DFT results

With GGA-PBEsol, we obtain for a neutral B vacancy (site 2 of 4) in GaB2P3 in P3m1 (48-atom cell, from the pure elements) a defect formation energy of 3.12 eV.

With SevenNet-0 (machine-learned potential), we obtain for the neutral O interstitial (Oᵢ) in Ti₂HfC in Cmmm (36-atom supercell, referenced to the pure elements) a defect formation energy of -4.69 eV.

Calculations on a neutral Au antisite on the Pt site (Au_Pt) (site 3 of 4) in AuPt₉Rh₂ in P4/mmm (24-atom supercell, referenced to the pure elements) with GGA-PBEsol yield a defect formation energy of 0.41 eV.

With DFT-LDA, we obtain for a neutral Bi vacancy (V_Bi) (next to 2 Se and 4 Te) in a sheet of Bi₄Sb₂SeTe₈ (30-atom supercell, referenced to the pure elements) (remark: doubtful: it includes the strain energy of another functional's geometry) a defect formation energy of 2.31 eV.